{"formula": "Al5Ga3Te4Se4", "case": "sheet", "xc": "PBE+D3", "calculated bandgap energy [eV]": 1.27}
{"formula": "In2AlN3", "sg": "#164", "case": "-1.2% uniaxial deformation along [11-20]", "xc": "HSE06@PBE", "calculated bandgap energy [eV]": 1.87}
{"formula": "L10 VIr", "sg": "#123", "case": "+1.5% (001) biaxial strain", "xc": "GGA-PBE", "calculated bandgap energy [eV]": 0.00}
{"formula": "CdMnSSe", "sg": "#156", "case": "spin-restricted", "xc": "GGA-PBE", "calculated bandgap energy [eV]": 0.00}